Computed values

a-Si<sub>3</sub>N<sub>4</sub> surface at coverages of 4.3 nm⁻² for NH<sub>2</sub> and 4.3 nm⁻² for NH, etch step (*N)2(*NH)SiF + HF(g) + H2O(g) → (*N)(*NH)SiF2 + *NH + H2O(g) (HF breaking the Si-N back bond (to *N), with H2O as the proton's relay), Si site with initial bond lengths Si-F 1.61 Å and Si-N 1.70, 1.78, 1.82 Å, breaking the 1.78 Å bond, 1.16 nm² cell; rev-vdW-DF2//r2SCAN+rVV10 (remark: not checked against measurements; its edge-sharing tetrahedra may be unusually reactive; one patch of a glass that a learned potential made; one site of one small amorphous model; the surface is metastable, as it has a lower form); energy of reaction for infinitely separated reactants and products -0.99 eV; reaction energy before product desorption (relative to isolated reactants) -1.52 eV
surface reaction CH<sub>3</sub>C(N)NC(CH<sub>2</sub>)CH<sub>2</sub>_ads → CH<sub>2</sub>C(CH<sub>2</sub>)N_ads + CH<sub>3</sub>CN_ads over Cu(111); r2SCAN+rVV10//rev-vdW-DF2 (remark: not checked against measurements); reaction energy for separately adsorbed reactants and products 0.97 eV
pristine Ru(0001), reaction CCTBA → C12H9Co2O6* + H* (by C-H scission; CCTBA = dicobalt hexacarbonyl tert-butylacetylene), 1.01 nm² of surface per supercell; r2SCAN+rVV10 (remark: not checked against measurements); energy of the adsorbed products relative to the separated reactants -7.82 eV
clean surface of amorphous HfO<sub>2</sub>, etch step *HfF3 + HF(g) → *HfF3-F + H (on 1 O) (HF splitting its H-F bond; once the site has reacted with 3 HF), periodic surface cell, 1.19 nm² in area; r2SCAN+rVV10 (remark: not checked against measurements; one patch of a glass that a learned potential made; other bonds change too; the product isn't quite the equation's); E(product) − E(separated reactants) -0.63 eV